When BaAlBi₂ (Cmcm) is calculated with r2SCAN+rVV10, the absorptive part of the interband relative permittivity at 3 eV is 15 and the absorptive part of the interband relative permittivity at 5 eV is 6.8. When Hf2Ti3C4 (C2/m) is calculated with r2SCAN meta-GGA, the absorptive part of the interband relative permittivity at 0.5 eV is 16, the absorptive part of the interband relative permittivity at 0.75 eV is 15, the absorptive part of the interband relative permittivity at 1 eV is 20, the absorptive part of the interband relative permittivity at 1.25 eV is 22, the absorptive part of the interband relative permittivity at 1.5 eV is 19 and the absorptive part of the interband relative permittivity at 2 eV is 15. When Y₄MgIr (F4̄3m) is calculated with r2SCAN meta-GGA, the absorptive part of the interband relative permittivity at 0.5 eV is 71, the absorptive part of the interband relative permittivity at 0.75 eV is 40, the absorptive part of the interband relative permittivity at 1 eV is 39, the absorptive part of the interband relative permittivity at 1.25 eV is 27, the absorptive part of the interband relative permittivity at 1.5 eV is 20 and the absorptive part of the interband relative permittivity at 2 eV is 19. When Mg₄PdAu₃ (R3̄m) is calculated with r2SCAN meta-GGA, the absorptive part of the interband relative permittivity at 3 eV is 4.1 and the absorptive part of the interband relative permittivity at 5 eV is 2.5. When Sc₂AuZn (P4/mmm) is calculated with r2SCAN meta-GGA, the absorptive part of the interband relative permittivity at 3 eV is 9.2 and the absorptive part of the interband relative permittivity at 5 eV is 7.2. We ran r2SCAN meta-GGA on SrMg₅Pd₂ (Immm) and found that its absorptive part of the interband relative permittivity at 3 eV is 3.9 and its absorptive part of the interband relative permittivity at 5 eV is 2.1. When WPd₄Pt₄ (I4/mmm) is calculated with r2SCAN meta-GGA, the absorptive part of the interband relative permittivity at 0.5 eV is 80, the absorptive part of the interband relative permittivity at 0.75 eV is 63, the absorptive part of the interband relative permittivity at 1 eV is 57, the absorptive part of the interband relative permittivity at 1.25 eV is 57, the absorptive part of the interband relative permittivity at 1.5 eV is 56 and the absorptive part of the interband relative permittivity at 2 eV is 38. We ran r2SCAN meta-GGA on HfZrSb (P4/nmm) and found that its absorptive part of the interband relative permittivity at 3 eV is 13 and its absorptive part of the interband relative permittivity at 5 eV is 9.5. We ran r2SCAN meta-GGA on YPdPtZn (R3m) and found that its absorptive part of the interband relative permittivity at 3 eV is 9.7 and its absorptive part of the interband relative permittivity at 5 eV is 5.2. We ran r2SCAN meta-GGA on ScTiAg (Cmcm) and found that its absorptive part of the interband relative permittivity at 3 eV is 11 and its absorptive part of the interband relative permittivity at 5 eV is 4.8. We ran r2SCAN+U on BaLa₂Mn₂O₇ (I4/mmm) and found that its absorptive part of the interband relative permittivity at 3 eV is 0.87 and its absorptive part of the interband relative permittivity at 5 eV is 1.5. When Hf₃Pd₅ (P4/mmm) is calculated with r2SCAN meta-GGA, the absorptive part of the interband relative permittivity at 3 eV is 12 and the absorptive part of the interband relative permittivity at 5 eV is 15.